Calculations on an ordered monolayer of the phosphonic acid C12H27O3P (R-PO(OH)2 → RPO3H* + ½ H2, R = dodecyl) on bare Mo(110) (3.58 molecules per nm², 1 per cell) with rev-vdW-DF2 (remark: this kind of calculation missed its lab check; such changes were mostly too negative) yield a ΔWF upon coating of -1.73 eV.
With BEEF-vdW on rev-vdW-DF2 geometries, we obtain for an ordered monolayer of the amine C6H7N (R-NH2 → RNH2*, R = phenyl) on bare (-111)-oriented monoclinic HfO2 surface (4.58 molecules/nm², 2 per cell) (remark: this kind of calculation missed its lab check; such changes were mostly too negative; protons moved, so the layer isn't quite the equation's product) a work function shift ΔΦ on coating (vacuum-level step, excluding band bending) of -1.16 eV.
With r2SCAN+rVV10 on rev-vdW-DF2 geometries, we obtain for an ordered monolayer of the carboxylic acid C3H6O2 (R-COOH → RCOO* + H*, R = ethyl, H* on a surface anion) on pristine α-Al2O3(0001) (2.56 molecules/nm², 1 per cell) (remark: this kind of calculation missed its lab check; such changes were mostly too negative) a work function shift ΔΦ on coating (vacuum-level step, excluding band bending) of -0.46 eV.
With optB88-vdW on rev-vdW-DF2 geometries, we obtain for an ordered monolayer of the alcohol C12H26O (R-OH → RO* + ½ H2, R = dodecyl) on pristine (111) facet of Cu (5.21 molecules/nm², 2 per cell) (remark: this kind of calculation missed its lab check; such changes were mostly too negative; noisy by about 0.05 eV) a ΔWF upon coating of -1.50 eV.
Calculations on an ordered monolayer of the alcohol C12H26O (R-OH → RO* + ½ H2, R = dodecyl) on pristine (110) facet of W (4.04 molecules/nm², 2 per cell) with r2SCAN+rVV10 on rev-vdW-DF2 geometries (remark: this kind of calculation missed its lab check; such changes were mostly too negative) yield a ΔWF upon coating of -2.44 eV.